compound	space group	system	theory	remark	result
Ti₅Ge₂Sb	I4/mcm	-	r²SCAN+D3(BJ)-ATM	-	density of states within about 0.4 eV of the Fermi level 0.926 states/eV per atom
LaZnSi	I-4m2	neutral lanthanum self-interstitial, calculated in a cell of 30 atoms	DFT (r2SCAN)	-	density of states within about 0.4 eV of the Fermi level 0.414 states/eV per atom
Ba5Mg4In4	P-1	neutral Ba vacancy (4-fold site), 26-atom cell	hybrid DFT (HSE06)	-	density of states within about 0.4 eV of the Fermi level 0.673 states/eV per atom
Mg₅AuZn₂	I4/mcm	-	r²SCAN+SOC	-	density of states within about 0.4 eV of the Fermi level 0.282 states/eV per atom
Fe4CoNi15	P4/mmm	Al substituting for Fe (site 1 of 2), 25% Al	MS-PBEl	-	density of states within about 0.4 eV of the Fermi level 0.683 states/eV per atom; spin polarisation near the Fermi level -54.58 %; net spin moment of the cell 20.51 μB; largest spin moment on one atom 3.091 μB
Zr₂Sn	Pnma	neutral zirconium vacancy (site 1 of 2), calculated in a cell of 24 atoms	DFT (r2SCAN)	-	density of states within about 0.4 eV of the Fermi level 0.824 states/eV per atom
YNiP₂	I-4m2	substitutional tellurium impurity at the phosphorus site, 1 of 18 replaced	optB86b-vdW	-	density of states within about 0.4 eV of the Fermi level 0.318 states/eV per atom
RuIr₂Co	I-4m2	substitutional manganese impurity at the iridium site (site 1 of 2), 1 of 16 replaced	DFT-PBEsol	doubtful	density of states within about 0.4 eV of the Fermi level 1.229 states/eV per atom; spin polarisation near the Fermi level 0.38 %; net spin moment of the cell 1.488 μB; largest spin moment on one atom 1.901 μB
Hf₉InGa₂₆	I-4m2	-	DFT (r2SCAN)	-	density of states within about 0.4 eV of the Fermi level 0.254 states/eV per atom
Sc₂CuGa₂	P4/mbm	neutral gallium on the copper site, calculated in a cell of 30 atoms	hybrid DFT (HSE06)	-	density of states within about 0.4 eV of the Fermi level 0.432 states/eV per atom
MgCuSnS₄	Imma	substitutional bismuth impurity at the magnesium site, 1 of 4 replaced	mBEEF	-	density of states within about 0.4 eV of the Fermi level 0.532 states/eV per atom
Sr₂Pd₃	C2/c	-	DFT (r2SCAN)	-	density of states within about 0.4 eV of the Fermi level 0.282 states/eV per atom